DFT results

At the CCSD(T)-corrected RPA+rSE//r2SCAN+rVV10 level, SiH₄ adsorbed on 4H-SiC(0001) with monolayer H termination of the top Si atoms (intact molecule, surface coverage 1.02 nm^-2) (remark: not checked against measurements) shows an adsorption energy (negative if bound) of -0.12 eV.
At the PBEsol level, the band of the bend of OH bonded to Si (mixed with the Si-O stretch of OH bonded to Si; the lower in wavenumber of 2 such; 4 modes per cell) at the reacting site before the step O-H* + SiMe3Cl → O-SiMe2Cl* + CH4 on α-cristobalite SiO2(101) with 4.9 single silanols per nm² (1.6 nm² cell) (remark: not checked against measurements) shows an infrared intensity (per cell, field normal to the surface) of 320 km/mol.